At the HSE06 hybrid DFT level, cubic Al3GaAs4 [P-43m] (remark: doubtful: it includes the strain energy of another functional's geometry) shows an energy of mixing from GaAs and AlAs in the F-43m structure of 1.954 meV/atom.